PBEsol predicts that Co2Fe3 (space group C2/m) has a density of states within about 0.2 eV of the Fermi level of 0.812 states/eV per atom, a spin polarisation near the Fermi level of -53.95 % and a largest spin moment on one atom of 2.578 μB.
r²SCAN gives Ta2VMo3 (space group P4/mmm) (in the unit cell of Ta2NbMo3) a density of states within about 0.2 eV of the Fermi level of 0.800 states/eV per atom, a Drude plasma energy (mean over directions) of 7.231 eV, a Drude plasma energy (in the basal plane) of 7.450 eV, a Drude plasma energy (along c) of 6.771 eV, a resistivity times mean free path, ρλ (mean over directions) of 7.223 10⁻¹⁶ Ω m² and a resistivity times mean free path, ρλ (in the basal plane) of 6.839 10⁻¹⁶ Ω m².
r²SCAN predicts that Pt5Ag3 (space group R-3m) (in the unit cell of Pt5Pd3) has a density of states within about 0.2 eV of the Fermi level of 0.634 states/eV per atom.
PBEsol+SOC gives PdB (space group P4/nmm) (remark: doubtful: the k-mesh, or the interpolation on it, may be too coarse) a density of states within about 0.2 eV of the Fermi level of 0.254 states/eV per atom and a mean Fermi velocity of 4.483 10⁵ m/s.